| compound | symmetry | case | functional | remark | result | experiment |
|---|---|---|---|---|---|---|
| ZnS | P6_3mc | -0.5% uniaxial strain parallel to [1-100] | DFT (r2SCAN) | - | energy relative to the unstrained cell 0.155 meV/atom; uniaxial stress, positive in tension -0.512 GPa | - |
| LiOH | Ama2 | - | N12 | - | calculated band gap 4.99 eV | - |
| Cu2C4N2H4IBr | P1 | - | r2SCAN+D3(BJ) | doubtful: two programs disagree under rVV10 | electron effective mass 2.25 electron masses | - |
| Hf2TiRh9 | P-3m1 | - | DFT (r2SCAN) | - | density of states within about 0.4 eV of the Fermi level 0.842 states/eV per atom | - |
| B20 RhGe | P213 | - | DFT-PBEsol | - | lattice constant a 4.844 Å; density 10.26 g/cm³; mean distance to the nearest neighbour 2.458 Å | a = 4.862 Å (FeSi type (B20)); RhGe (Pnma): density 9.7 g/cm³ (experimental, not X-ray) |
| InScGaB2N5 | Cm | - | r2SCAN+D3(BJ) | - | electron effective mass 0.51 electron masses | - |
| NaTiPoTe | R-3m | - | DFT-PBEsol | - | formation energy -0.64 eV per atom | - |
| Ba2IrZnO6 | Fm-3m | - | DFT (r2SCAN) | not the ground state | lowest optical phonon at the zone centre (negative if imaginary) 120.7 cm⁻¹ | - |
| Cu2InGaTe4 | I-42m | under biaxial strain of +1.5% in the (001) plane, other dimensions fixed | DFT (r2SCAN) | without LO-TO splitting | highest zone-center phonon 204 cm⁻¹ | - |
| MgWCl6 | R-3 | - | HSEsol | doubtful: the run may have ended in a false, metastable or unconverged electronic or spin state | density of states within about 0.2 eV of the Fermi level 0.837 states/eV per atom | - |
| In2AlPTe3 | Cm | - | DFT-PBEsol | - | volume 30.1 Å³ per atom | - |
| Sc2Ru3Ir | R-3m | on the lattice of Sc2Fe3Ir | AM05 | - | density of states within about 0.2 eV of the Fermi level 0.740 states/eV per atom | - |